the gas-phase dissociative ionization e⁻ + Rh(hfac)(C2H4) → Rh(hfac)⁺ + C2H4 + 2 e⁻ (hfac: hexafluoroacetylacetonato) was studied in r2SCAN-D4//ωB97X-D3(BJ) (remark: not checked against measurements), where its 0 K thermochemical limit for the reaction equals 9.93 eV.

Within transition-state theory on r2SCAN+rVV10, the reaction Si-O + H2O → Si-OH + H-O of one molecule with one Si-O bond in SiO$_2$ in the amorphous state (attack at the Si of one SiO4 unit, 1.62 Å bond taken as typical, leaving O shared by 2 Si with a bridging angle of 128°) (remark: not checked against measurements; a learned potential made the glass; no tunnelling or back reaction) is found to have a base-10 logarithm of the ZPE-inclusive rate prefactor in s⁻¹ at 25 °C of 13.7, an intrinsic rate constant at 400 °C with the molecule in place at the bond (log10 of the value in s⁻¹) of 1.2, a log₁₀ k$_{eff}$ (effective rate per bond in s⁻¹, equilibrium with 1 bar gas, 400 °C) of -3.3, a base-10 logarithm of the ZPE-inclusive rate prefactor in s⁻¹ at 400 °C of 12.6, an intrinsic rate constant at 900 °C with the molecule in place at the bond (log10 of the value in s⁻¹) of 5.7 and a log₁₀ k$_{eff}$ (effective rate per bond in s⁻¹, equilibrium with 1 bar gas, 900 °C) of 0.4.

the surface step CH$_2$CH* + O* → C$_2$H$_2$* + OH* on the (0001) face of cobalt was studied in optB88-vdW//rev-vdW-DF2 (remark: the same calculation in rev-vdW-DF2 missed its lab check), where its E$_{act}$ vs. separately adsorbed reactants equals 0.97 eV.

Within r²SCAN, the S-N pair (SO–NO) in m-hafnium oxide (O site (3 × Hf, 2.04–2.14 Å) + O site (4 × Hf, 2.14–2.25 Å), q = -1) (remark: such values missed their lab check) is found to have an O 1s XPS binding energy shift from the pristine host (initial-state approximation, one atom 2.3 Å away from the defect center) of -0.23 eV, an O 1s XPS binding energy shift from the pristine host (initial-state approximation, one atom 3.1 Å away from the defect center) of -0.48 eV, an initial-state ΔBE(O 1s) w.r.t. perfect crystal (one atom at r = 3.7 Å from defect center, 3rd highest value of 3 site types at this r) of -0.32 eV, an O 1s BE shift vs. defect-free bulk in the initial-state approximation (single atom 3.7 Å from the defect centre, 2nd highest in value of 3 environments at this distance) of -0.24 eV, an initial-state O 1s BE shift vs. pristine bulk (one atom at 3.7 Å from the defect center, highest-valued of 3 distinct environments there) of -0.18 eV and an initial-state O 1s core-level binding-energy shift relative to the perfect crystal (single atom 3.9 Å from the defect center, lower value of the 2 inequivalent sites at that distance) of -0.34 eV.

the reaction Ta(CH3NCH2)(N(CH3)2)4* → Ta(N(CH3)2)4* + CH3NCH2* on Si-terminated TaSi2(10-12) was studied in harmonic transition-state theory on RPBE//rev-vdW-DF2 (remark: an earlier saddle may be higher), where its log10 k$_f$(200 °C) in s⁻¹ equals -1.3, its log10 k$_f$(300 °C) in s⁻¹ equals 1.1, its log10 k$_f$(400 °C) in s⁻¹ equals 2.8 and its log10 of the site-normalized backward rate constant in s⁻¹ at unit coverages, 300 °C equals -9.4.

Within rev-vdW-DF2, c-[C(C(C)(CH$_3$))CHCC(CH$_2$)CHCH] adsorbed on Ru(0001) (remark: this method missed its lab check) is found to have a formation energy ΔE$_f$ with respect to gaseous CH$_4$ and H$_2$ of 7.99 eV.

An O atom (bonded to 2 Ga and 2 Zn; 3.02 Å from the defect) at interstitial H (charge -1; as a hydroxyl; nearest metals Zn at 2.6 Å, Ga at 2.6 Å, In at 2.8 Å, Ga at 2.9 Å and Zn at 3.3 Å) in a-InGaZnO (In:Ga:Zn = 3:2:1) was studied in r²SCAN (remark: not checked against measurements; a learned potential made the glass; metals trap two of the electrons, and in HSE06 such forms are almost never as stable as charge +1; includes a lasting rearrangement of the glass; without the cell's charged background, about 0.2 eV higher per unit of positive charge; with the core hole its sign may differ), where its initial-state O 1s binding energy relative to the average for oxygen in the defect-free film equals 0.47 eV and its initial-state chemical shift of the O 1s XPS binding energy from the same atom's defect-free value equals 0.03 eV.

Within r2SCAN+rVV10, a single Cu adatom on the Ta(110) surface whose outermost layer is one-quarter Ti (remark: this method missed its lab check on metal adatoms; the slab's magnetism may be an artefact; the added element's arrangement is assumed) is found to have an atomic adsorption energy with respect to the isolated atom (negative means binding) of -4.105 eV.

Within r2SCAN+rVV10, wz-GaN:Zn,Zr with 8.33% Zn and 8.33% Zr as percentages of all cation sites ((0001) film, -2% biaxial strain, one Ga$_{40}$Zn$_4$Zr$_4$N$_{48}$ SQS) (remark: this method missed its lab check) is found to have a basal-plane high-frequency permittivity ε$_∞$,11, 3 ∥ c of 5.65 and a high-frequency dielectric constant parallel to the c axis of 6.00.

Within ωB97M-V/SMD//B3LYP-D4 with no outer waters, aqueous [Zn(C2H3N3)2(H2O)4]²⁺ (octahedral, singlet, ligand bound by 2 ring N, protonated at ring N ×2; ligand, in any protonation state: 1,2,4-triazole) is found to have a partial charge on Zn from IAO population analysis of 1.55 e, a mean intrinsic atomic orbital charge per 1,2,4-triazole ligand of 0.15 e, a mean IAO fragment charge per aquo ligand of 0.04 e and a maximum hydrogen IAO charge of 0.432 e.

Within HSE06, a vacancy of In in InGaZnO4 [P2/m] (with its cations ordered, on the In site with 6 O neighbours at a mean 2.19 Å, net spin 1 μB at charge -2 and 0 μB at charge -3) (remark: the carrier changes its orbital on the way; such barriers missed their lab check, and real ones can be far lower) is found to have a classical thermal barrier for electron capture from the 1D configuration-coordinate model, starting charge state -2 of 0.02 eV, a nonradiative electron capture barrier in the Marcus approximation, charge state -2 before capture of 0.06 eV and a Marcus-theory energy barrier to hole capture, initial charge -3 of 0.04 eV.

Within r²SCAN, H_i near the SiO$_2$/GaN interface, both polar faces of GaN (N-face (000$\bar{1}$) GaN/amorphous SiO$_2$ interface 2, 2.4 Å on the a-SiO$_2$ side, bonded to 1 O in charge state +1, to 1 Ga in charge state -1) (remark: one site in one model; one charge is only metastable; its depth differs with its charge; the same calculation in HSE06 missed its lab check) is found to have a thermodynamic charge transition level ε(+1/-1) referenced to the GaN valence band maximum of 2.52 eV.

Within B2GP-PLYP-D3(BJ)//ωB97X-D3(BJ), the gas-phase dissociative electron attachment e⁻ + B(CF3)Cl2 → BCl2⁻ + CF3 (remark: not checked against measurements) is found to have a 0 K thermochemical limit for the reaction of 2.97 eV.

Within rev-vdW-DF2//PBE0-D3(BJ), the gas-phase reaction BH2OH → BHO + H2 (remark: the same calculation in ωB97M-V missed its lab check on main-group barriers) is found to have a transition-state enthalpy relative to reactants at 298 K, one step of 205.1 kJ mol⁻¹.

Within transition-state theory on r2SCAN+rVV10, the reaction SiH3(NiPr2) → SiH3* + NiPr2* (SiH3(NiPr2) = (diisopropylamino)silane) at a full inhibitor layer of butanethiol (bound by BuSH → C4H9S* + ½ H2; 5.9 per nm²) on bare Mo(110) surface (surface cell area 1.54 nm², p = 10 Pa) (remark: not checked against measurements; a structure isn't fully relaxed; from a constrained structure, not a true saddle; the inhibitors move aside, over an unknown barrier; with estimated vibrations) is found to have a log10 of the attempt frequency for reaction from the adsorbed state in s⁻¹ at 250 °C of 12.0 and a log10(k/s⁻¹) from the adsorbed state at 250 °C of -45.1.

Within r2SCAN+rVV10, individual Nb atom on a free-standing 1H-MoS$_2$ membrane with a hole of one Mo atom and the six S atoms bonded to it (adatom at its binding site) (remark: this method missed its lab check) is found to have a perpendicular distance from the mid-plane of the sheet of 0.63 Å.